At the a collision-limit estimate on ωB97M(2)//PBE0-D3(BJ) level, the gas-phase reaction Fe(vtms)(CO)4 → Fe(vtms)(CO)3 + CO (vtms: vinyltrimethylsilane) (remark: not checked against measurements; a ground state's spin is unsure) shows an upper bound on log10(k∞/s⁻¹) at 200 °C of 0.5, an upper bound on log10(k∞/s⁻¹) at 300 °C of 3.5 and an upper bound on log10(k∞/s⁻¹) at 400 °C of 5.6.
At the scalar-relativistic r2SCAN level, the indium–osmium neutral-atom pair in isolation (lowest electronic state found, spin-unrestricted) shows a number of unpaired electrons (nα − nβ) at r = 0.4 Å of 3, a number of unpaired electrons (nα − nβ) at r = 0.5 Å of 3, a number of unpaired electrons (nα − nβ) at r = 0.6 Å of 1, a number of unpaired electrons (nα − nβ) at r = 0.7 Å of 1, a number of unpaired electrons (nα − nβ) at r = 0.8 Å of 1 and a number of unpaired electrons (nα − nβ) at r = 0.9 Å of 1.
At the transition-state theory on r2SCAN+rVV10 level, the reaction O-H* + Mo(NtBu)2(NMe2)2 → O-Mo(NtBu)2(NMe2)* + HNMe2 (Mo(NtBu)2(NMe2)2 = bis(tert-butylimido)bis(dimethylamido)molybdenum) at a full inhibitor layer of bis(dimethylamino)dimethylsilane (bound by SiMe2(NMe2)2 + H* → SiC4H12N* + C2H7N; 2.1 per nm²) on amorphous SiO₂ with 4.1 OH/nm² (1.45 nm² cell, gas at 10 Pa) (remark: not checked against measurements; from a constrained structure, not a true saddle; one patch of a glass that a learned potential made; the slab has a lower form; with estimated vibrations) shows a common logarithm of the net per-site reaction rate in s⁻¹ at 150 °C, competition from other reactions ignored of -9.1, a common logarithm of the net per-site reaction rate in s⁻¹ at 250 °C, competition from other reactions ignored of -8.9 and a common logarithm of the net per-site reaction rate in s⁻¹ at 350 °C, competition from other reactions ignored of -8.8.
At the a collision-limit estimate on PBE0-D3(BJ) level, the gas-phase reaction GeCl3(OPh) → GeCl3 + OPh (remark: not checked against measurements) shows an upper bound on log10(k∞/s⁻¹) at 200 °C of -9.3, an upper bound on log10(k∞/s⁻¹) at 300 °C of -4.2 and an upper bound on log10(k∞/s⁻¹) at 400 °C of -0.6.
At the rev-vdW-DF2//r2SCAN+rVV10 level, the reaction Ge-H* + SiH3(NiPr2) → Ge-SiH3* + HNiPr2 (ligand exchange on a hydrogen-ended surface) on Ge(100)-(2×1), with one H on each dimer atom (1.28 nm² cell) (remark: not checked against measurements) shows an E_ads before reaction (negative = bound) of -0.42 eV, a reaction energy with both reactants and products at infinite separation of -0.18 eV, an energy of the adsorbed products relative to the separated reactants, before desorption of -0.40 eV and a desorption energy of the gaseous product of 0.22 eV.
At the r2SCAN+rVV10 level, wurtzite AlN alloyed with Dy at 8.33% of the cation sites (stress-free, one quasi-random Al44Dy4N48 cell) shows a CN_eff(Al) of 4.0, an average length of bonds to Al of 1.899 Å, a CN_eff(Dy) of 4.1, an average length of bonds to Dy of 2.195 Å, a CN_eff(N) of 3.8 and an average length of bonds to N of 1.906 Å.
At the r2SCAN-D4//ωB97X-D3(BJ) level, the gas-phase ion-pair formation e⁻ + Sn(SH)2 → Sn(SH)⁺ + SH⁻ + e⁻ (remark: not checked against measurements) shows an Eth (thermochemical, 0 K) of 8.00 eV.
At the r2SCAN on r2SCAN+rVV10 geometries level, a surface Ru atom (bonded to 6 Al and 4 Ru, and to 2 C of the adsorbate; 0.2 Å above the adsorbate-free surface's top heavy atom; one of 2 alike) beside reacted Cr(CO)6 (split into C5CrO5 (on Al and Ru) and CO (on Al and Ru)) on clean RuAl(110) (coverage 1.00 per nm²) (remark: other products may be lower) shows a net Bader charge of the ruthenium atom in the ground state of -1.11 e, a Bader charge on Ru in the core-hole state, including the charge of the hole of -1.08 e and a peak-to-peak variation of the initial-state ruthenium 3d5/2 shift among like atoms of 0.27 eV.
At the RPBE level, an Al vacancy in the (210) surface of fcc Al (ideal cut) (remark: not checked against measurements; this ideal face wouldn't be stable in equilibrium) shows a bulk-referenced formation energy of 0.03 eV.
At the HSE06 (partly with r2SCAN force constants) + T-matrix and Boltzmann transport level, an O_Si center in diamond cubic silicon (Fd3̄m) (neutral, O relaxed off the site, like an interstitial beside a vacancy) (remark: the same calculation in r2SCAN missed its lab check; rough, as it's largely extrapolated to long waves; from a small supercell, whose images affect the defect strongly) shows a kL (300 K, defect conc. 1e21 cm⁻³) of 16.3 W m-1 K-1.
At the r2SCAN+rVV10 level, single Cr atom on free-standing monolayer 1H-MoS₂ with a V_MoS6 vacancy complex (one Mo and its six S neighbours missing) (remark: not checked against measurements; the empty opening is metastable; the atom falls into the opening, which then holds it; leaving the opening costs more) shows a barrier to cross the sheet from its landing position of 0.00 eV.
At the r2SCAN+rVV10 level, ZrO₂ in the tetragonal P42/nmc phase with 6.25% germanium substitution on the cation sublattice (clamped to the polar phase's (111) plane at -3% biaxial strain, in its own lowest orientation, one quasi-random Zr30Ge2O64 cell) (remark: this method missed its lab check; the tetragonal cell is distorted, and is tetragonal only on average) shows an energy relative to the antipolar Pbca film of -58.7 meV per formula unit.